Simulation summary

formula  space group  system  method  remark  result
sapphire (Al₂O₃)  -  substitutional Ge on the Al site complexed with substitutional Ge on the Al site (Ge_Al–Ge_Al), charge +1, spin 1/2, about C3 symmetry, nucleus: O with 3 Al at 1.85 to 2.00 Å and 1 Ge at 1.89 Å, 1.89 Å from the atom with the most spin, mean of 3 alike  r2SCAN on HSE06 geometries  this charge is never the stable one; in a test radical the isotropic part was over 25% off the all-electron value  a_iso(¹⁷O) -125 MHz; anisotropic ¹⁷O hyperfine coupling constant b (A∥ = a + 2b) -18.6 MHz
F-covered NiAl(110) at a coverage of 17.3 F atoms/nm², starting from the clean surface  -  surface area of 0.92 nm² per cell  RPBE//r2SCAN+rVV10  a rebuilt layer, which a real surface needn't reach; r2SCAN+rVV10 missed its lab check on level shifts  work function change relative to the unmodified surface 0.84 eV
baddeleyite-type HfO₂  -  substitutional Zr on the Hf site complexed with substitutional C on the O site (Zr_Hf–C_O), charge +3, spin 1/2, on the O site with 3 Hf at a mean 2.08 Å, about C1 symmetry, nucleus: C with 2 O at 1.38 to 1.40 Å, 2 Hf at 2.31 to 2.45 Å and 1 Zr at 2.63 Å, part of the defect and with the most spin  r2SCAN on HSE06 geometries  in a test radical the isotropic part was over 25% off the all-electron value  isotropic ¹³C hyperfine coupling constant 143 MHz; axial component b of the carbon-13 hyperfine tensor (A∥ = a + 2b) 62.1 MHz
O-vacancy defect close to the HfO₂-on-GaAs(001) interface (GaAs termination: Ga)  -  5.7 Å into the amorphous HfO2 from interface 2, the lower cation-terminated (001) face of GaAs against HfO2, at a site bonded to 3 Hf, Fermi level at the VBM of GaAs, against O2 molecules  r2SCAN  one site in one model; not checked against measurements  E_f (q = 0) 6.86 eV
F on O's site in amorphous In2O3  -  mean over sites  HSE06  a learned potential made the glass; not checked against measurements; the sites that gave a value needn't be typical; some of the neutral vacancies are shallow in r2SCAN, and may ionise in a larger cell  Fermi level, counted upwards from the conduction band minimum, at which the ion takes two electrons and parts into a neutral O vacancy and a distant ion (charge +1) 0.91 eV
Ag/Cu(100) (single adatom, 3% biaxial tensile strain)  -  -  transition-state theory on PBEsol with r2SCAN+rVV10's prefactor  not checked against measurements; the prefactor is assumed, and may be tenfold off  atomic exchange rate per path, adatom with surface atom, at 25 °C 0.044 s⁻¹; atomic exchange rate per path, adatom with surface atom, at 100 °C 25 s⁻¹; atomic exchange rate per path, adatom with surface atom, at 250 °C 36000 s⁻¹; atomic exchange rate per path, adatom with surface atom, at 400 °C 2e+06 s⁻¹
cubic Y₂O₃  Ia3̄  substitutional Ge on the Y site complexed with substitutional Ca on the Y site (Ge_Y–Ca_Y), charge 0, on the Y site with 6 O at 2.25 to 2.33 Å, atom: Ge with 4 O at 1.80 to 1.82 Å, part of the defect  PBEsol ΔSCF on r2SCAN geometries  such values missed their lab check  Ge 2p binding energy minus that of germanium substituting for yttrium in charge state +1 -0.27 eV
the transition state of the gas-phase protolysis BBr3 + (CH3)3CNH2 → BBr2NHC(CH3)3 + HBr  -  singlet path  ωB97X-D3(BJ)  -  B-Br distance (breaking bond) 3.02 Å; Mayer bond order (MBO) of the B–Br bond being broken 0.24; H-N distance (breaking bond) 1.14 Å; Mayer bond order (MBO) of the H–N bond being broken 0.59; length of the developing boron–nitrogen bond 1.51 Å; BO_Mayer(B–N) of the forming bond 1.05
amorphous Ga₂O₃ (a-Ga₂O₃)  -  O atom (bonded to 3 Ga; 3.82 Å from the defect) at interstitial H (charge +1; as a hydroxyl; nearest metals Ga at 2.4 Å, Ga at 2.5 Å, Ga at 2.7 Å, Ga at 3.0 Å and Ga at 3.5 Å)  LAK on r2SCAN geometries  such values missed their lab check; a learned potential made the glass; includes a lasting rearrangement of the glass  ¹⁷O C_Q 3.21 MHz
Ge(110) with adsorbed H covering the rest of the surface  -  band of the Ge-H stretch of GeH bonded to three Ge (2 modes per cell) beside the reacting site before the step Si2H6(g) → Si2H5* + H* (at two bonded surface atoms (bare Ge and bare Ge)), in-plane cell area of 1.4 nm²  r2SCAN+rVV10  -  lower end of the band's harmonic frequency range 2020 cm-1; max. harmonic freq. in the band 2042 cm-1
molybdenite (MoS₂)  P6₃/mmc  substitutional Re on the Mo site complexed with substitutional C on the S site (Re_Mo–C_S), 2H polytype, at the measured lattice, charge +1, Cs symmetry, local vibrational mode: the 2nd highest of 3, mainly a stretch of Re-C  r2SCAN  -  ¹²C→¹³C isotope shift of the harmonic frequency for the defect's C atom -23.2 cm-1
α-cristobalite SiO₂(101) with single silanols (one OH per surface Si) at 4.9 per nm²  -  reaction O-H* + Ni(iPr-amd)2 → O-Ni(iPr-amd)* + HiPr-amd (first ligand exchange; iPr-amd = N,N'-diisopropylacetamidinato), A = 1.63 nm² per surface cell  r2SCAN+rVV10  -  length of the newly formed Ni-O bond in the product 1.79 Å
reaction Si((CH₂)₃NH₂)(OH)₂-OSiH₃ + H₃PO₄ in water that cleaves the Si-O bond (cluster model of low-k film or silane monolayer)  -  associative attack at 1 molar etchant, with 3 more water molecules included explicitly  ωB97M-V/SMD//B3LYP-D4  this method missed its lab check; the change with temperature is unreliable  free energy of activation ΔG_act (80 °C, max. rise from reactants or any prior minimum) 55.5 kJ/mol; decadic logarithm of the Eyring–Polanyi rate per bond in s⁻¹ at 80 °C with etchant at 1 mol dm⁻³ 4.7; free energy of activation ΔG_act (160 °C, max. rise from reactants or any prior minimum) 63.4 kJ/mol; decadic logarithm of the Eyring–Polanyi rate per bond in s⁻¹ at 160 °C with etchant at 1 mol dm⁻³ 5.3
(0001)-oriented LaF₃ surface  -  ligand transfer F* + SiHCl(CH3)2 → H* + SiFCl(CH3)2, which hands H to a top La atom (originally bonded to 9 F), surface area of 1.33 nm² per cell  r2SCAN+rVV10  this method missed its lab check on barriers; a higher saddle may lie on the way; a lower path may exist; the barrier may be largely the molecule's release from another site; the saddle covers only a later part of the step  Ea from the adsorbed state 1.10 eV; transition state energy with respect to the separated reactants 0.48 eV; overall barrier height with desorption, max(Ej − Ei) for state j after state i 1.62 eV
IrH(PF₃)₄* → IrH(PF₃)₃* + PF₃* on Ir(111) precovered with 5.0 P atoms/nm²  -  in-plane cell area 1.61 nm²  rev-vdW-DF2  this method missed its lab check on clean surfaces' barriers; the surface itself rearranges; the layer rearranges into a higher form than its reference, and a lower one may exist  transition-state energy relative to the separately adsorbed products 2.10 eV
CuI adsorbed on Al/Cu-terminated θ-CuAl2(101)  -  -  RPBE//rev-vdW-DF2  the same calculation in rev-vdW-DF2 missed its lab check on binding energies  harmonic ΔG_ads at 200 °C, 10 Pa -1.34 eV; harmonic ΔG_ads at 300 °C, 10 Pa -1.10 eV; harmonic ΔG_ads at 400 °C, 10 Pa -0.86 eV
gaseous Zr(SiMe3)(OMe)3⁻  -  doublet, anion of: trimethoxo(trimethylsilyl)zirconium  ωB97X-D3(BJ)  the ion is at best metastable  widest O–Zr–Si angle 134 degrees
baddeleyite (ZrO₂)  -  substitutional Sn on the Zr site (Sn_Zr), spin state with total moment 0 μB for defect charge 0 and 1 μB for defect charge -1  HSE06  one charge is never the lowest (negative U)  acceptor ionization energy (0/-) 4.63 eV; charge-state transition level (0/-) under the CBM 0.66 eV
hexagonal La₂O₃  -  substitutional Ge on the La site (Ge_La), charge 0, spin 1/2, about C3v symmetry, nucleus: La with 7 O at 2.38 to 2.76 Å, 5.22 Å from the atom with the most spin, mean of 3 alike  r2SCAN on HSE06 geometries  this charge is never the stable one  Voronoi atomic spin population ρ 0.001 electrons
hexagonal GaN  -  substitutional Mn on the Ga site complexed with substitutional Al on the Ga site (Mn_Ga–Al_Ga), charge 0, spin 2, about Cs symmetry, nucleus: Mn with 4 N at 1.95 to 2.02 Å, part of the defect and with the most spin  r2SCAN on HSE06 geometries  transition-metal guests' couplings missed their lab check; the orbital term is left out, and may be large  ⁵⁵Mn isotropic hyperfine coupling constant -71.4 MHz; ⁵⁵Mn dipolar HFC constant (A∥ − A_iso)/2 18.7 MHz
pristine (101̄0) facet of β-phase Si₃N₄  -  Al atom (in AlCl; bonded to Cl, and to 3 N of the surface) of reacted AlCl3 (split into AlCl (on N) and 2 × Cl (on Si)), adsorption density 0.76 nm⁻²  r2SCAN ΔSCF on r2SCAN+rVV10 geometries  its lab check passed, but had no case like this; its calibration, in a metal, may not carry over; other products may be lower  BE(Al 2p3/2) relative to E_vac of the surface prior to adsorption (single-line experimental calibration) 80.25 eV
gas-phase dissociative ionization e⁻ + MnCp(CO)(NCMe) → MnCp(NCMe)⁺ (rearranged) + CO + 2 e⁻  -  NCMe: acetonitrile  PBE0-D3(BJ)//ωB97X-D3(BJ)  not checked against measurements; a ground state's spin is unsure  thermochemical threshold Eth(0 K) 5.62 eV
layer of atomic O on the Si-terminated hexagonal MoSi2(10-11) surface  -  5.6 × 10¹⁴ O atoms/cm²  rev-vdW-DF2  this method missed its lab check on pure metals  integral adsorption energy per O atom relative to gaseous H₂O − H₂, negative if exothermic -1.20 eV
gas-phase reaction Sc(N(CH₃)₂)3 + Al(CH₃)₃ → Sc(N(CH₃)₂)2(CH₃) + Al(N(CH₃)₂)(CH₃)₂  -  -  PBE0-D3(BJ)//ωB97X-D3(BJ)  not checked against measurements  enthalpy change of the reaction at 298 K 17.4 kJ/mol
amorphous In-Ga oxide (In:Ga = 1:1)  -  Ga atom (bonded to 5 O; 3.52 Å from the defect) at an O vacancy holding one H (charge -1; as H on metal; the missing O was bonded to 2 In and 2 Ga; nearest metals Ga at 1.9 Å, In at 2.1 Å, In at 2.2 Å, Ga at 2.3 Å and Ga at 3.6 Å)  LAK on r2SCAN geometries  such values missed their lab check; a learned potential made the glass; metals trap two of the electrons, and in HSE06 such forms are almost never as stable as charge +1  nuclear quadrupole coupling constant C_Q of ⁷¹Ga -16.6 MHz
the product complex of the gas-phase protolysis Ti(N(CH3)2)2Cl2 + HCOOH → Ti(N(CH3)2)(HCOO)Cl2 + HN(CH3)2  -  singlet  ωB97X-D3(BJ)  -  Ti–N distance (bond broken in the reaction) 2.36 Å; Ti–N Mayer BO (bond cleaved in the reaction) 0.33; H–O distance (bond broken in the reaction) 2.60 Å; H–O Mayer BO (bond cleaved in the reaction) 0.00; Ti-O internuclear distance for the bond formed in going from reactants to products 2.12 Å; bond order (Mayer) of the Ti–O bond formed on going from reactants to products 1.09
reaction Hf(NH3)CpCl3* → Hf(HCl)(NH2)CpCl2* on Hf/N-terminated HfN(100)  -  -  harmonic transition-state theory on optB88-vdW//rev-vdW-DF2  the same calculation in rev-vdW-DF2 missed its lab check on barriers; an adsorbate's ring lies on the surface, and has nearly left its metal; the barrier may be far too high, as the path may not begin at the reactant's lowest pose; a reactant or product has no intact minimum; further bonds break past the saddle  log10 of the forward rate coefficient in s⁻¹ at 200 °C -11.2; log10 of the forward rate coefficient in s⁻¹ at 300 °C -7.2; log10 of the forward rate coefficient in s⁻¹ at 400 °C -4.5
transition state of the gas-phase reaction CoCp(CO)2 + Si(OCH3)(OSiH3)3 → Co(CH3O)(CO)2 + Si(OSiH3)3(cyclo[CHCHCHCHCH])  -  triplet path, step 1 of 2; second reactant: a molecular model of a methoxy group; surface modeled: silica  ωB97X-D3(BJ)  -  magnitude of the imaginary wavenumber 126 cm-1; d(C–Si) of the additional bond between the reactants 2.78 Å; Mayer bond order of the extra carbon–silicon bond connecting the two reactant fragments 0.14; overall charge on the first reactant's atoms by Hirshfeld (stockholder) partitioning 0.20 e; net spin population on the first reactant fragment 1.96
Ge-alloyed SrZrO₃ perovskite with 1 Ge on the Zr sublattice per 8 formula units  -  fully relaxed, space group P1̄  r2SCAN+rVV10  not checked against measurements  O contribution to the valence band maximum 0.97; Zr weight at the conduction band minimum (CBM) 0.81; Sr weight at the conduction band minimum (CBM) 0.10; O weight at the conduction band minimum (CBM) 0.08
non-defective Si–O linkage near the a-HfO₂/a-SiO₂ heterointerface (model 2)  -  0.7 Å into the amorphous SiO2 from interface 1, total charge 0, reaction: Si-O + H2 → Si-H + H-O  r2SCAN + transition-state theory with a kT/h prefactor  one path at one site in one model; an end point may not be fully relaxed; may include a change elsewhere in the stack; not checked against measurements  log10 kf (kf in s⁻¹, ZPE-corrected) at 125 °C -22.6; log10 kf (kf in s⁻¹, ZPE-corrected) at 400 °C -7.8; decadic logarithm of the ZPVE-corrected rate constant of the reverse reaction in s⁻¹ at 125 °C 6.3; decadic logarithm of the ZPVE-corrected rate constant of the reverse reaction in s⁻¹ at 400 °C 9.3
C_Si near the SiO₂/4H-SiC heterointerface, model 3 with both polar faces  -  interface 2: SiO₂ on C-face 4H-SiC(0001̄), depth in SiC: 1.6 Å, nearest neighbors of site: 4 C  HSE06  one site in one model; shallow levels aren't counted  trap charge state in equilibrium with EF at Ev of 4H-SiC 2 e; defect charge state with the Fermi level at the conduction band edge of 4H-SiC 0.00 e
Si(100)-(2×1), with one OH and one H on each dimer, and every OH on the same side of the row  -  reaction O-H* + O-SiH3* → (O)2SiH2* + H2 (later ligand exchange; following O-H* + SiH3(NiPr2) → O-SiH3* + HNiPr2; the grafted Si is bonded to one O of the surface), 1.18 nm² cell  r2SCAN+rVV10  this method missed its lab check on barriers; may be largely strain  Ea 1.60 eV; backward activation energy from the adsorbed product complex 2.24 eV